Simulation summary

Formula & System & Theory & Remark & Result \\
\hline
α-cristobalite SiO2(101) surface with 4.9 single silanol groups per nm² & band of the Si-O stretch of O bonded to Ir and Si (mixed with the rock of CH2 bonded to two C; 2 modes per cell) at the reacting site after the step O-H* + Ir(EtCp)(cod) → O-Ir(cod)* + EtCpH (cod = 1,5-cyclooctadiene), simulation cell of 1.6 nm² & r²SCAN+rVV10 & not checked against measurements; the product may have lower forms & absolute IR intensity A per cell (E-field perpendicular to the surface) 130 km/mol \\
amorphous phase of Al3O3N & reaction Al-N + H2 → Al-H + H-N of one molecule with one Al-N bond, site: 1.93 Å Al–N bond selected for low product energy, Al coordinated by 2 O and 2 N, leaving N by 4 Al, angles to the bond 100°, 107° and 107° & r²SCAN+rVV10 & a learned potential made the glass; other bonds change too & zero-point shift in the energy of the molecular precursor state at the bond (free gas and empty glass as reference) 0.23 eV; ZPE of the transition state minus that of the free gas and the empty glass 0.16 eV; ΔZPE of reaction (vs. free molecule + bare glass) 0.30 eV \\